Computed values

* FrKCl2 (R-3m), (11-20) surface, 11.7 Å film: PBEsol ionization potential 5.5 eV
* triclinic AsGe$_8$P$_7$Ru$_2$ (P1, no. 1), middle impurity pair: r2SCAN+D3(BJ)-ATM (remark: doubtful: it includes the strain energy of another functional's geometry) interaction energy of the pair (negative for attraction) 0.030 eV
* monoclinic AlAsIn$_5$P$_5$ (Pm, no. 6), gallium at the indium position (site 1 of 5), 1 of 20 replaced: r2SCAN lattice constant a 7.158 Å, lattice constant b 4.133 Å, lattice constant c 10.14 Å, mean distance from the doped site to its 4 nearest neighbours 2.440 Å, change in volume per atom -0.893 %
* TaNbCN (P3m1), Pb substituting for Ta (next to 6 C), 1 in 12: r2SCAN substitution energy 8.6 eV
* orthorhombic dibarium silicide(001) surface (Pnma, no. 62), 14.9 Å thick film: PBEsol ionization potential 2.1 eV
* tetragonal Cd$_2$SSe(110) surface (I-42d, no. 122), 6.3 Å thick film: HISS ionization potential 6.6 eV
* MoPt (P4/mmm), (101) surface, 11.3 Å film: HSE06 density of states within about 0.2 eV of the Fermi level 0.720 states/eV per atom
* rhombohedral Al$_2$BInP$_4$ (R3m, no. 160): LDA theoretical gap between filled and empty levels 0.143 eV
* Fe2Rh6B (Fm-3m), (111) surface, 17.9 Å film: r2SCAN net magnetic moment 1.0 μB per atom
* tetragonal Co$_3$Ti$_4$W (P4/mmm, no. 123), zirconium at the titanium position (next to 4 Co, 6 Ti and 4 W), 1 of 16 replaced: BEEF-vdW (remark: doubtful: it includes the strain energy of another functional's geometry) substitution energy 0.6 eV
* tetragonal Au$_2$Nb$_3$(110) surface (I4/mmm, no. 139), 9.5 Å thick film: HISS theoretical band gap 0.0 eV
* MnGe2 (I4/mcm): PBEsol theoretical band gap 0.0 eV
* tetragonal HfMgPt$_2$Sr (I-4m2, no. 119): r2SCAN lattice constant a 4.372 Å, lattice constant c 11.75 Å
* cubic Ba$_2$LiO$_6$Ru (Fm-3m, no. 225): r2SCAN lattice constant a 8.061 Å
* monoclinic Fe$_3$Sn$_4$ (C2/m, no. 12), neutral tin self-interstitial, simulation box of 28 atoms: HSE06 density of states within about 0.4 eV of the Fermi level 0.265 states/eV per atom, spin polarisation near the Fermi level -7.25 %, net spin moment of the cell 0.439 μB, largest spin moment on one atom 2.767 μB
* L12 Pt3In (Pm-3m), Cu substituting for Pt, 1 in 24: r2SCAN substitution energy 0.1 eV
* triclinic HfSi$_4$Zr (P-1, no. 2): PBEsol volume 16 Å³ per atom
* rhombohedral Co$_4$Ir$_3$(11-20) surface (R-3m, no. 166), 6.6 Å thick film: SevenNet-l3i5 (machine-learned potential) surface energy 3.0 J/m²
* rhombohedral CoCu$_4$Ni$_3$(11-20) surface (R3m, no. 160), 3.7 Å thick film: r2SCAN surface energy 2.2 J/m²
* La2MoO6 (I41/acd), Se substituting for O (4-fold site), 1 in 24: r2SCAN (remark: doubtful) substitution energy 5.0 eV
* tetragonal Ga$_2$SSe$_2$ (I4$_1$md, no. 109), neutral sulfur self-interstitial, 50-atom cell, chemical potentials of the pure elements: HSE06 (remark: doubtful: it includes the strain energy of another functional's geometry) formation energy 0.5 eV
* orthorhombic Ag$_2$RaSe$_4$Sn(100) surface (I222, no. 23), 10.5 Å thick film: r2SCAN (remark: doubtful: the cells may differ in a second way, such as a distortion that only some of them made, so their differences needn't come from the stated change) ionization potential 5.3 eV
* tetragonal BaCaTe$_4$ (P4/nbm, no. 125): HSE06 formation energy -1.3 eV per atom
* HfNb2VC4 (I4/mmm), neutral Nb-on-Hf antisite, 32-atom cell: PBEsol density of states within about 0.4 eV of the Fermi level 0.426 states/eV per atom